Calculated properties

compound  method  remark  result
Te0.37As0.33Ge0.3 glass  r²SCAN with HSE06's shift  a learned potential made the glass; this method failed a lab check: Tauc gap, between like materials  calculated Tauc gap 0.575 eV
non-crystalline Co0.41Fe0.4B0.19  DFT-r2SCAN  a learned potential made the glass  density 7.855 g/cm³; mean coordination 12.3; mean bond length 2.453 Å; formation energy 0.00992 eV/atom
silicon aluminum oxynitride glass (Si0.61Al0.39O1.099N0.471)  r²SCAN with HSE06's shift  a learned potential made the glass  calculated Tauc gap 5.31 eV; refractive index at 633 nm 1.713
amorphous Hf66Ti29Zr5 oxide  r²SCAN+rVV10  a learned potential made the glass  density 7.753 g/cm³; Young's modulus 141 GPa; mean coordination of the cations 6.25; mean bond length 2.069 Å; formation energy -3.60 eV/atom
aluminum silicon oxynitride glass (Al0.65Si0.35O0.769N0.604)  DFT-r2SCAN  a learned potential made the glass  static dielectric constant 8.56
amorphous Sb30Ge15As5Se50  r²SCAN with HSE06's shift  a learned potential made the glass; this method failed a lab check: Tauc gap, between like materials  calculated Tauc gap 1.05 eV
aluminum silicon oxynitride glass (Al0.7Si0.3O1.1N0.367)  r²SCAN with HSE06's shift  a learned potential made the glass  calculated Tauc gap 5.06 eV; refractive index at 633 nm 1.753
Zn0.75W0.2Mg0.05O1.4 glass  r²SCAN with HSE06's shift  a learned potential made the glass  refractive index at 633 nm 1.979
As0.41Te0.39Sb0.11Ge0.09 glass  DFT-r2SCAN  a learned potential made the glass  static dielectric constant 26.8
amorphous Si54Y25B13Al8 oxide  r²SCAN+rVV10  a learned potential made the glass  density 3.110 g/cm³; Young's modulus 69.7 GPa; mean coordination of the cations 4.45; mean bond length 1.853 Å; formation energy -3.14 eV/atom
germanium-tellurium-sulfur glass (10 at.% Ge, 70 at.% Te and 20 at.% S)  r²SCAN+rVV10  a learned potential made the glass  density 5.056 g/cm³; Young's modulus 18.8 GPa; mean coordination 2.36; mean bond length 2.635 Å; formation energy 0.0192 eV/atom
Al0.71B0.24Ti0.05O1.53 glass  r²SCAN+rVV10  a learned potential made the glass  density 2.976 g/cm³; Young's modulus 131 GPa; mean coordination of the cations 4.36; mean bond length 1.750 Å; formation energy -3.04 eV/atom